Simulation summary

According to r2SCAN, Mg6GeO8 (100) [#225] has an adsorption energy of H2O on a metal or metalloid ion of -0.75 eV, an adsorption energy of NH3 on a metal or metalloid ion of -0.69 eV and an adsorption energy of H2O on a metal or metalloid ion less that of NH3 of -0.05 eV. According to r2SCAN, Ba3(BO3)2 (0001) [#167] has an adsorption energy of H2O on a metal or metalloid ion of -1.01 eV, an adsorption energy of NH3 on a metal or metalloid ion of -0.60 eV and an adsorption energy of H2O on a metal or metalloid ion less that of NH3 of -0.41 eV. At the r2SCAN level, the (10-10) surface of Sr3Ga3TaSi2O14 [P321] (remark: with the H2O split) shows an adsorption energy of H2O on a metal or metalloid ion of -1.75 eV. According to r2SCAN, Ba2Sc2O5 (010) [#55] (remark: with the H2O split) has an adsorption energy of H2O on a metal or metalloid ion of -1.71 eV. At the r2SCAN level, corundum-type Rh2O3 (0001) shows an adsorption energy of H2O on a metal or metalloid ion of -0.93 eV, an adsorption energy of NH3 on a metal or metalloid ion of -1.25 eV and an adsorption energy of H2O on a metal or metalloid ion less that of NH3 of 0.31 eV. At the r²SCAN+U level, the (211) surface of Y2MnFeO6 [P21/c] (on: cation) (remark: with the H2O split) shows an adsorption energy of H2O on a metal or metalloid ion of -1.75 eV and an adsorption energy of H2O on a metal or metalloid ion less that of NH3 of -0.51 eV. At the r²SCAN+U level, the (010) surface of LiCo2P5O15 [Pc] shows an adsorption energy of H2O on a metal or metalloid ion of -1.00 eV, an adsorption energy of NH3 on a metal or metalloid ion of -1.21 eV and an adsorption energy of H2O on a metal or metalloid ion less that of NH3 of 0.20 eV. At the r²SCAN+U level, Bi2NiO6 (110) [#136] (remark: with the H2O split) shows an adsorption energy of H2O on a metal or metalloid ion of -1.81 eV. According to r²SCAN+U, Ba2V3O9 (001) [#4] has an adsorption energy of H2O on a metal or metalloid ion of -0.87 eV, an adsorption energy of CO on a metal or metalloid ion of -0.24 eV and an adsorption energy of CO on a metal or metalloid ion less that of H2O of 0.63 eV. According to r²SCAN+U, SrCrO4 (001) [#88] has an adsorption energy of H2O on a metal or metalloid ion of -0.68 eV, an adsorption energy of NH3 on a metal or metalloid ion of -0.77 eV and an adsorption energy of H2O on a metal or metalloid ion less that of NH3 of 0.08 eV. At the r2SCAN level, B1 BaO (100) (on: cation) (remark: with the H2O split) shows an adsorption energy of H2O on a metal or metalloid ion of -1.56 eV. According to r2SCAN, La2Te4O11 (001) [#15] (remark: with the H2O split) has an adsorption energy of H2O on a metal or metalloid ion of -0.60 eV. At the r2SCAN level, zircon-type ZrSiO4 (100) shows an adsorption energy of H2O on a metal or metalloid ion of -1.04 eV, an adsorption energy of NH3 on a metal or metalloid ion of -1.20 eV and an adsorption energy of H2O on a metal or metalloid ion less that of NH3 of 0.16 eV. At the r²SCAN+U level, the (100) surface of spinel MnFe2O4 [Fd-3m] (on: cation) shows an adsorption energy of H2O on a metal or metalloid ion of -1.22 eV. At the r2SCAN level, SrBi2O6 (10-11) [#162] (on: cation) shows an adsorption energy of H2O on a metal or metalloid ion of -1.11 eV, an adsorption energy of NH3 on a metal or metalloid ion of -1.12 eV and an adsorption energy of H2O on a metal or metalloid ion less that of NH3 of 0.00 eV. According to r²SCAN+U, Sc4V2O9 (01-12) [#165] (remark: with the H2O split) has an adsorption energy of H2O on a metal or metalloid ion of -1.48 eV and an adsorption energy of H2O on a metal or metalloid ion less that of NH3 of -0.28 eV.